Calculated properties

We ran r²SCAN+rVV10 on NaAg2OsBr8 (space group #10) and found that its computed bandgap is 0.00 eV.
We ran HSE06 hybrid DFT on zinc monoxide (space group #186) and found that its computed bandgap is 2.44 eV. Experimentally, ZnO (phase not stated) has a band gap of 3.2 eV (near room temperature).